{"formula": "amorphous In-Ga oxide (In:Ga = 1:1)", "case": "O atom (bonded to 1 In and 2 Ga; to 2 In and 2 Ga without the defect; 2.60 Å from the defect) at an O vacancy (charge +2; the missing O was bonded to 3 In and 1 Ga; nearest metals In at 2.1 Å, Ga at 2.2 Å, In at 2.3 Å, In at 2.6 Å and Ga at 3.4 Å)", "xc": "HSE06 on r2SCAN geometries", "remark": "such values missed their lab check; a learned potential made the glass", "quadrupole coupling C_Q of ¹⁷O [MHz]": 5.21}
{"formula": "a Ga dangling bond (backed by three As) near the interface of Al2O3 on In0.5Ga0.5As(110)", "case": "1.2 Å into the In0.5Ga0.5As from interface 1, the upper (110) face of In0.5Ga0.5As against Al2O3, total charge 0, reaction: Ga-H → bare Ga + H in a nearby bond", "xc": "DFT (r2SCAN)", "remark": "one path at one site in one model; the bonds that change differ from those named; an end point may not be fully relaxed; the path dips below its end; not checked against measurements", "reverse barrier [eV]": 0.32, "reaction energy (final less initial state) [eV]": 1.11}
{"formula": "α-cristobalite SiO2(101) with 4.9 single silanols per nm²", "case": "band of the Si-O stretch of OH bonded to Hf and Si (one mode per cell) at the reacting site after the step Hf-O-H* + SiMe3(NMe2) → Hf-O-SiMe3* + HNMe2 (earlier: HfCl4 binds at O-H and loses Cl as HCl, then H2O replaces the grafted group's Cl with OH, releasing HCl (three times)), 1.6 nm² cell", "xc": "DFT-PBEsol", "remark": "not checked against measurements; another conformer than in r2SCAN+rVV10; a dipole slope is far from the other methods'; the product may have lower forms", "infrared intensity (per cell, field normal to the surface) [km/mol]": 72}
{"formula": "amorphous mixed oxide of indium, gallium and zinc in the atomic proportions 2:3:1", "case": "O atom (bonded to 1 In and 2 Ga; 3.28 Å from the defect) at an O vacancy holding two H (charge +2; as one H on metal and a hydroxyl; the missing O was bonded to 1 In and 2 Ga; nearest metals Ga at 1.9 Å, In at 1.9 Å, Ga at 3.1 Å, Ga at 3.2 Å and Ga at 3.6 Å)", "xc": "HSE06 on r2SCAN geometries", "remark": "such values missed their lab check; a learned potential made the glass; includes a lasting rearrangement of the glass; the sign means little, as η is near 1", "quadrupole coupling C_Q of ¹⁷O [MHz]": -2.96}
{"formula": "amorphous InGaZnO4 quenched at 270 K/ps", "case": "In atom (neighbours O at 2.07, 2.16, 2.18, 2.33 and 2.34 Å; H at 1.88 Å; nearest metal Ga at 2.96 Å; 1.88 Å from the defect) at an O vacancy holding one H (charge 0; as H on metal; the missing O was bonded to 2 In and 1 Ga; nearest metals In at 2.0 Å, In at 2.1 Å, Ga at 2.2 Å, Ga at 3.4 Å and In at 3.5 Å)", "xc": "LAK on r2SCAN geometries", "remark": "a learned potential made the glass; the structure isn't a minimum in HSE06; this form is never the stable one in HSE06", "net s spin on the atom (in its PAW sphere) [electrons]": 0.028, "net p spin on the atom (in its PAW sphere) [electrons]": 0.037, "net d spin on the atom (in its PAW sphere) [electrons]": 0.008}
{"formula": "baddeleyite-type HfO2", "case": "Nb–vacancy complex (Nb(Hf)–V(O)), q = +1, 4-fold coordinated O site, host O–Hf bond lengths 2.14–2.25 Å", "xc": "DFT (r2SCAN)", "remark": "such values missed their lab check", "initial-state O 1s binding-energy shift from the perfect crystal (one atom 3.1 Å from the defect's centre, the lower in value of 2 sorts there) [eV]": 0.21, "initial-state O 1s binding-energy shift from the perfect crystal (one atom 3.1 Å from the defect's centre, the higher in value of 2 sorts there) [eV]": 0.39, "initial-state O 1s binding-energy shift from the perfect crystal (one atom 3.3 Å from the defect's centre) [eV]": 0.26, "initial-state O 1s binding-energy shift from the perfect crystal (one atom 3.5 Å from the defect's centre) [eV]": 0.19, "initial-state O 1s binding-energy shift from the perfect crystal (one atom 3.8 Å from the defect's centre) [eV]": 0.18}
{"formula": "diffusion of F along the (10-11)[1-210] symmetric tilt GB in hcp Ru", "xc": "RPBE", "remark": "the same calculation in r2SCAN missed its lab check", "energy of the substitutional F above the most stable state of F there [eV]": 0.00, "energy of the pair of substitutional F and a vacancy on Ru sites above the most stable state of F there [eV]": 0.68, "energy of the interstitial F above the most stable state of F there [eV]": 0.85}
{"formula": "hydroxylated α-Al2O3(0001), with 15.3 bridging OH per nm²", "case": "band of the O-H stretch of weakly hydrogen-bonded OH bonded to two Al (the higher in wavenumber of 2 such; one mode per cell) at the reacting site before the step O-SiMe3* + Al2Me6 → O-Al2Me5* + SiMe4 (earlier: SiMe3(NMe2) binds at O-H and loses NMe2 as HNMe2), 1.4 nm² cell", "xc": "rev-vdW-DF2", "mean length of the stretching bonds [Å]": 0.966}
{"formula": "bare tungsten (110) substrate", "case": "band of the bend of CH bonded to two C and Ru (mixed with the C-C stretch of CH bonded to two C and Ru; the highest in wavenumber of 6 such; 2 modes per cell) at the reacting site after the step RuCp2 → Ru(C5H5)* + C5H5*, A_cell = 1.1 nm²", "xc": "r2SCAN+rVV10", "remark": "not checked against measurements; the product may have lower forms", "infrared intensity (per cell, field normal to the surface) [km/mol]": 0.0}
{"formula": "dissociation of adsorbed SiClI2 to adsorbed SiI2 and Cl on Sc/Si-terminated ScSi(010) (unit cell with c < a < b)", "xc": "r2SCAN+rVV10//rev-vdW-DF2", "remark": "the same calculation in rev-vdW-DF2 missed its lab check; a reactant or product has no intact minimum; further bonds break past the saddle", "activation barrier from the adsorbed reactant [eV]": 0.52}
{"formula": "one carbon atom introduced into the amorphous Ta50N32O18 structure", "case": "one supercell, lowest-energy site, neighbors Ta 2.18, Ta 2.19, Ta 2.21, Ta 2.27, Ta 2.27, Ta 2.35 Å, no zero-point energy", "xc": "PBEsol on rescaled r2SCAN geometries", "remark": "not checked against measurements; a cell of the glass isn't fully settled; a most stable site has a host atom moved to another place, and a lower one may have been missed; a learned potential made the glass", "solution energy at the most stable site (per atom, from diamond) [eV]": -1.15}
{"formula": "slab model of the monoclinic Hf0.5Zr0.5O2 (110) surface (P21/c, free-standing, 8 cation layers)", "case": "cations ordered in alternating Hf and Zr planes, 1 NH3 per surface, in-plane cell area 38 Å²", "xc": "r2SCAN+rVV10", "remark": "not checked against measurements; sensitive to the arrangement of H", "effective coordination number in cation layer 7 (counted from the face with the higher vacuum level)": 6.6, "effective coordination number in cation layer 8 (counted from the face with the higher vacuum level)": 5.8}
{"formula": "Si4O5N2 in the amorphous state", "case": "reaction Si-N + H2 → Si-H + H-N of one molecule with one Si-N bond, single representative site, d(Si–N) = 1.74 Å, attacked Si coordination: 2 O + 2 N, leaving N coordination: 3 Si, ∠Si–N–Si = 115° and 126° to the breaking bond", "xc": "rev-vdW-DF2 on r2SCAN+rVV10 geometries", "remark": "not checked against measurements; a learned potential made the glass", "energy of the molecule beside the bond before it reacts (relative to the free gas and the empty glass) [eV]": 0.05}
{"formula": "reaction SiH3CH3* → SiH2CH3* + H* on Ru/Si-terminated CsCl-type RuSi(110) precovered with 14.4 Si per nm²", "case": "lateral cell area: 0.97 nm²", "xc": "rev-vdW-DF2", "Si-H distance in the transition state (breaking bond) [Å]": 1.67, "magnitude of the transition state's imaginary frequency (rigid slab) [cm-1]": 266, "net Bader charge on the adsorbate in the transition state [e]": -0.24, "zero-point correction to the forward barrier [eV]": -0.06}
{"formula": "zinc-blende ZnS", "case": "Ge incorporated on the Zn sublattice, total spin moment of 0 μB in the +2 charge state and 1 μB in the +1 charge state", "xc": "DD-r2SCAN", "mass-weighted displacement ΔQ between the charge states (+2/+1) [amu^½ Å]": 2.44, "largest displacement of an atom between the charge states (+2/+1) [Å]": 0.17}
{"formula": "clean 2×1-reconstructed Si(001) surface", "case": "band of the symmetric Sn-H stretch of SnH3 bonded to Ge (one mode per cell) at the reacting site after the step SnH4(g) → SnH3* + H* (at neighbouring atoms of two dimers in one row (bare Ge and bare Ge)), A_cell = 2.4 nm²", "xc": "rev-vdW-DF2", "remark": "not checked against measurements; the product may have lower forms", "infrared intensity (per cell, field normal to the surface) [km/mol]": 24}